Task: estimate the DFT (r2SCAN) result for SrLaScO4 (Cmc21).
Answer: average electron effective mass 0.99 m₀

Q: What does DFT (r2SCAN) give for Sr₂(CN₂)Cl₂ (#12)?
A: The average electron effective mass is 0.51 m₀.

Task: estimate the r2SCAN+rVV10 result for TlSmSiSe₄ (#11).
Answer: average electron effective mass 0.70 m₀

Q: What does DFT (r2SCAN) give for Ba₂Ir₃O₈ (#12)?
A: The average electron effective mass is 5.30 m₀.

Q: What does DFT (r2SCAN) give for ordered Ba₀.₅Ca₀.₅HPO₄ (#14)?
A: The average electron effective mass is 0.52 m₀.

Q: What does DFT (r2SCAN) give for NaC₂O₃N₂H₃ (#11)?
A: The average electron effective mass is 5.30 m₀.

Task: estimate the DFT (r2SCAN) result for PbZrO₄ (#88).
Answer: average electron effective mass 0.45 m₀

Q: What does r2SCAN+rVV10 give for anorpiment (As₂S₃)?
A: The average electron effective mass is 0.94 m₀.

Task: estimate the DFT (r2SCAN) result for KHSiO₃ (#64).
Answer: average electron effective mass 0.51 m₀

Q: What does DFT (r2SCAN) give for ordered Ba₀.₅Sr₀.₅Si₂O₂N₂ (#1)?
A: The average electron effective mass is 1.30 m₀.

Q: What does r2SCAN+rVV10 give for C₁₂H₁₂CdCl₂N₂ (#15)?
A: The average electron effective mass is 8.30 m₀.

Q: What does DFT (r2SCAN) give for AgBi₂ScS₅ (#36)?
A: The average electron effective mass is 0.32 m₀.

Q: What does DFT (r2SCAN) give for RbMn5S8 (P1)?
A: The average electron effective mass is 1.20 m₀.

Q: What does DFT (r2SCAN) give for BiNbO₄ (#36)?
A: The average electron effective mass is 1.00 m₀.

Task: estimate the DFT (r2SCAN) result for SrCeAg₂F₈ (#47).
Answer: average electron effective mass 21.00 m₀

Task: estimate the r2SCAN+U result for MnPtO₄ (#14).
Answer: average electron effective mass 1.00 m₀